Calculated properties

HSE12s gives tantalum digermanide [P6<sub>2</sub>22, #180] a softest optical mode frequency at q = 0 (negative if unstable) of 69.12 cm^-1. PET-MAD-S 1.6 (machine-learned potential) gives Pb<sub>2</sub>CdSn<sub>2</sub>S<sub>5</sub> [R-3m, #166] (-1.5% biaxial strain parallel to (0001)) a softest optical mode frequency at q = 0 (negative if unstable) of 35.44 cm^-1. r²SCAN predicts that ordered Ga<sub>0.375</sub>Al<sub>0.625</sub>P [P3m1, #156] has a softest optical mode frequency at q = 0 (negative if unstable) of 44.11 cm^-1, an average lattice thermal conductivity at 300 K of 47.66 W/mK, a κ<sub>L</sub> (⊥ c, 300 K) of 55.62 W/mK, a lattice thermal conductivity κ<sub>L</sub> along c at 300 K of 31.75 W/mK and an average lattice thermal conductivity of the isotopically pure crystal at 300 K of 48.53 W/mK. GGA-PBEsol predicts that NaYAs<sub>2</sub>O<sub>7</sub> [C2, #5] (under uniaxial strain of -1% in the [100] direction) has a softest optical mode frequency at q = 0 (negative if unstable) of 26.78 cm^-1, a mean electronic dielectric constant ε<sub>∞</sub> of 3.131 and an orientationally averaged refractive index in the long-wavelength limit of 1.770. r²SCAN predicts that cubic copper nitride (+0.8% biaxial strain parallel to (110)) has a softest optical mode frequency at q = 0 (negative if unstable) of 90.49 cm^-1. MACE-MPA-0 (machine-learned potential) predicts that La<sub>4</sub>SnSe<sub>3</sub> [I4/mmm, #139] (under uniaxial strain of +0.8% in the [100] direction) has a softest optical mode frequency at q = 0 (negative if unstable) of 61.56 cm^-1. r²SCAN predicts that Ba<sub>2</sub>PdCu [Amm2, #38] has a softest optical mode frequency at q = 0 (negative if unstable) of 66.24 cm^-1. PET-OMat-S (machine-learned potential) predicts that Hf<sub>2</sub>ZrTi<sub>3</sub>N<sub>6</sub> [C2/m, #12] (3 GPa) has a softest optical mode frequency at q = 0 (negative if unstable) of 88.35 cm^-1. MACE-MPA-0 (machine-learned potential) predicts that Cu<sub>2</sub>Pt<sub>3</sub> [P-3m1, #164] has a softest optical mode frequency at q = 0 (negative if unstable) of 76.49 cm^-1. HSE06 gives KPbIrH<sub>6</sub> [F-43m, #216] a softest optical mode frequency at q = 0 (negative if unstable) of 44.34 cm^-1. HSE06 predicts that Nb<sub>3</sub>CuAu<sub>2</sub>Zn<sub>6</sub> [Cmmm, #65] (under uniaxial strain of -3.6% in the [010] direction) has a softest optical mode frequency at q = 0 (negative if unstable) of 45.49 cm^-1. GGA-PBEsol predicts that barium hexafluorostannate [Fm-3m, #225] (-1.6% biaxial strain parallel to (001)) has a softest optical mode frequency at q = 0 (negative if unstable) of -56.41 cm^-1, a mean electronic dielectric constant ε<sub>∞</sub> of 1.908, an orientationally averaged refractive index in the long-wavelength limit of 1.381 and a birefringence (n<sub>e</sub> − n<sub>o</sub>) of -0.004. MACE-MPA-0+D3(BJ) (machine-learned potential) predicts that Rb<sub>4</sub>AuI<sub>2</sub>Cl [P2/m, #10] has a softest optical mode frequency at q = 0 (negative if unstable) of 23.07 cm^-1. r²SCAN predicts that BaInBO<sub>3</sub>F<sub>2</sub> [P6<sub>3</sub>/m, #176] has a softest optical mode frequency at q = 0 (negative if unstable) of 71.57 cm^-1, an average lattice thermal conductivity at 300 K of 1.321 W/mK, a κ<sub>L</sub> (⊥ c, 300 K) of 1.094 W/mK, a lattice thermal conductivity κ<sub>L</sub> along c at 300 K of 1.774 W/mK and an average lattice thermal conductivity of the isotopically pure crystal at 300 K of 1.337 W/mK. MACE-MPA-0 (machine-learned potential) gives Sc<sub>3</sub>Os<sub>3</sub>Ge<sub>2</sub>Si [P-62m, #189] a softest optical mode frequency at q = 0 (negative if unstable) of 91.24 cm^-1. r²SCAN predicts that AgCuCdSnSeS3 [P1] (+1.5% biaxial strain in the (010) plane) has a softest optical mode frequency at q = 0 (negative if unstable) of 43.81 cm^-1.